DFT results

With DFT-HSE06, we obtain for the (10-11) surface of ScCo6Ge6 [P6/mmm] (11.3 Å film) an electron work function of 5.0 eV.
With DFT-r2SCAN, we obtain for a neutral O vacancy (site 1 of 2) in Ba3Fe2O5Te [P4/mmm] (33-atom cell) (remark: not the ground state) an average outward relaxation of the first-neighbor shell around the defect of 0.151 angstrom and a max. displacement of host atoms of 0.151 angstrom.
With r2SCAN+D3(BJ)-ATM, we obtain for Te substituting for As (next to 3 Al and 1 In) in In2Al2AsSb3 [Cm] (1 in 6) (remark: doubtful: it includes the strain energy of another functional's geometry) a substitution energy of 0.4 eV.
Calculations on a (111) slab of Sc₂Ni₆B [#225] (film thickness 13.0 Å) with DFT-PBEsol yield an electron work function of 4.5 eV.
Calculations on a Sc_Hf center in YHfGe [#129] (1 out of 8) with DFT-r2SCAN yield an a-axis lattice constant of 4.178 angstrom, a c-axis lattice parameter of 7.851 angstrom, a mean dopant–neighbour distance over the 8 closest atoms of 2.941 angstrom and a relative variation of the volume per atom of 0.090 %.
With DFT-HSE06, we obtain for a (010) slab of Cs₂TlSb [#11] (film thickness 7.1 Å) a calculated direct band gap of 0.753 eV.
With DFT-HSE06, we obtain for a (110) slab of NaPoSe₂ [#141] (film thickness 8.4 Å) a VBM depth below vacuum of 4.7 eV.
With MACE-MPA-0 (machine-learned potential), we obtain for V2Au [C2/m] a mean atomic volume of 15 Å^3/atom.
Calculations on a (112̄0) slab of InAl₃As₂Sb₂ [#156] (film thickness 6.4 Å) with DFT-r2SCAN yield an electron affinity of 4.4 eV.
Calculations on LaYCd₆ [#123] with DFT-PBEsol yield a density of states N(E) averaged over approximately EF ± 0.4 eV of 0.370 states/eV per atom, a modulus of rigidity (Hill average) of 24.73 GPa, a Young's modulus (Voigt–Reuss–Hill average) of 65.84 GPa, a c11 of 105.1 GPa, a c12 of 35.39 GPa and a c13 of 55.09 GPa.
Calculations on a Va_Ir (q = 0) center in Ru₆IrAg [#123] (simulation box of 32 atoms) with BLYP yield a density of states N(E) averaged over approximately EF ± 0.4 eV of 1.361 states/eV per atom.
With DFT-HSE06, we obtain for Zr₆AlC₄ [#11] a density of states N(E) averaged over approximately EF ± 0.4 eV of 0.284 states/eV per atom.